Calculated properties

PBEsol run on Cd5SeTe4 in No. 160, (010)-oriented surface, film thickness 4.5 Å finished: specific surface energy = 0.24 J/m²
PBE run on CoCu, film with its surfaces parallel to the (11-20) planes, t ≈ 7 Å, outermost Co atoms replaced with Ru finished: total magnetic moment per atom = 0.84 μB per atom
vdW-DF-C09 run on hexagonal niobium disilicide, (0001)-oriented surface, film thickness 4.4 Å finished: density of electronic states g(E) within roughly 0.2 eV on either side of the Fermi level = 0.601 states/eV per atom
PBE run on NiPd in No. 166 finished: average volume per atom = 13.3 Å³ per atom